CoO₆PbRu (P312) / PBEsol / enthalpy of formation: -1.04 eV per atom
Au₆BaSr₂ (P6/mmm) / PBEsol / enthalpy of formation: -0.66 eV per atom
BCrW (100) surface (Immm), 7.6-Å-thick slab / HSE06 / DOS near E_F (about ±0.2 eV): 0.377 states/eV per atom
Ag₃CsP₂Rb₂ (R3̄m) / HSE06 / ρ: 4.748 g/cm³ / average nearest-neighbor distance ⟨d_NN⟩: 2.890 Å / a-axis length: 6.250 Å / cell parameter along the c axis: 21.38 Å / average bond length from P to its 3 closest atoms: 2.453 Å
Ba3VO6 (Cmc21), Cs substituting for Ba (7-fold site), 16.7% Cs / r2SCAN (remark: doubtful: the cells may differ in a second way, such as a distortion that only some of them made, so their differences needn't come from the stated change) / net spin magnetisation per cell: 1 μB
Cd₅Hg₃Se₄Te₄ (Pm), silver-on-mercury substitution (site 1 of 3), 1 out of 6 / GAM (remark: doubtful: it includes the strain energy of another functional's geometry) / energy of substitution: 0.47 eV
HfO₂ (hafnium(IV) oxide) (Pca2₁), tungsten-on-hafnium substitution, 1 out of 8 / DD-r2SCANH (remark: doubtful) / calculated largest spacing between adjacent energy levels near the Fermi level: 3.654 eV [measured: undoped HfO2 (phase not stated): band gap = 5.8 eV (approximate)]
Ni₄Pt₇ (P1̄) / SevenNet-0 (machine-learned potential) / bulk modulus B_0: 238 GPa
Ca₂ClPS₂Zn₂ (Imm2) / SevenNet-0 (machine-learned potential) (remark: doubtful: the cell and its end members may not have kept one structure) / alloy formation enthalpy from the I4/mmm parent compounds Ca₄PS₂Cl and Zn₄PS₂Cl: -2.444 meV/atom
Ga₂O₇V₂ (C2/m) / SCAN+rVV10 / net magnetization: 0.18 μB per atom
As₃Ga₈P₃Sb₂ (Amm2) / r2SCAN / a-axis length: 4.034 Å / b-axis length: 8.074 Å / cell parameter along the c axis: 22.75 Å
Cd₂Mg₂S₃Se (R3m), gold-on-cadmium substitution (next to 1 S and 3 Se), 1 out of 8 / r2SCAN / a-axis length: 4.099 Å / cell parameter along the c axis: 40.64 Å / mean dopant–neighbour distance over the 4 closest atoms: 2.559 Å / ΔV/V (per-atom volumes): -0.854 %